Relaxed structures from a DFT study of the aqueous cleavage of the Si-Si bond of Si(SiH3)F2-SiH3 (a cluster model of silicon) by H3PO4; 3 further explicit waters

They can include metastable forms and fragments. Learned potentials proposed many of the starting structures.

An intermediate (2 F, 15 H, 7 O, 1 P and 3 Si atoms, singlet), relaxed in B3LYP-D4 in a continuum of water:
28
pbc="F F F"
F 1.795 1.096 -0.669
Si 0.42 2.002 -0.499
F 1.011 3.408 -1.136
Si 0.027 2.477 1.762
Si -1.243 1.303 -1.997
O 0.056 -2.324 -0.605
P -0.29 -1.515 0.699
O 0.804 -1.817 1.781
O -1.539 -2.241 1.294
O -0.494 -0.061 0.441
O 3.001 -0.485 1.42
O -3.773 -1.566 0.157
O 1.943 -1.356 -2.105
H 0.415 3.881 2.078
H -1.417 2.32 2.061
H 0.824 1.568 2.622
H -2.544 1.202 -1.289
H -0.884 -0.013 -2.578
H -1.397 2.281 -3.11
H 0.8 -1.947 -1.185
H 1.671 -1.294 1.67
H -2.418 -2.003 0.841
H 3.235 0.058 2.189
H 2.772 0.155 0.721
H -4.005 -2.146 -0.587
H -3.655 -0.687 -0.242
H 2.779 -1.833 -1.984
H 2.105 -0.464 -1.751
